DFT results

At the r2SCAN+D3(BJ)-ATM level, the (11-20) facet of BaZnAl₂ intermetallic (space group R-3m, #166) (6.5 Å film) shows a work function of 3.14 eV.
At the DFT (PBEsol) level, a neutral vacancy on the S sublattice (V_S) (site 1 of 3) in a sheet of manganese niobium sulfide MnNb₂S₆ (27-atom cell) (remark: not the ground state) shows a work function of 5.41 eV.
At the DFT-LDA level, the (001) facet of MnFe₂ intermetallic (space group Fmmm, #69) (6.0 Å film) shows a work function of 4.95 eV.
At the HSE06 hybrid DFT level, a (110) thin film of CaZnIn₄ intermetallic (about 13 Å thick (on the ordered crystal's own axes), with Sr for the outermost Ca) shows a work function of 3.37 eV.
According to DFT-LDA, a (100) thin film of PdAg₄Sn intermetallic (about 9 Å thick (on the ordered crystal's own axes), with Au for the outermost Ag) has a work function of 5.26 eV.
According to r2SCAN meta-GGA, the (101) facet of Ti₂V₂Ir intermetallic (space group I4/mmm, #139) (11.9 Å film) has a work function of 3.22 eV.
According to HSE06 hybrid DFT, the (0001) facet of cobalt zinc germanide Co₃Zn₂Ge₂ (space group R-3m, #166) (19.3 Å film) has a work function of 3.97 eV.
At the r2SCAN+D3(BJ)-ATM level, the (001) surface of Mg4ZnIn5 (space group P-1) (13.5 Å film) shows a work function of 3.90 eV.
According to DFT (PBEsol), the (010) facet of Ca₇Pd₂Au₂ intermetallic (space group Imm2, #44) (7.6 Å film) has a work function of 3.07 eV.
At the r2SCAN+rVV10 level, the (001) surface of Cr3C (space group Pnma) (4.5 Å film) shows a work function of 4.71 eV.
According to MGGAC, the (10-11) surface of HfZr2 (space group P6/mmm) (10.0 Å film) has a work function of 4.00 eV.
At the DFT (PBEsol) level, Ta₂Nb₂CN(11-20) surface (space group P3m1, #156) (6.2 Å film) shows a work function of 3.58 eV.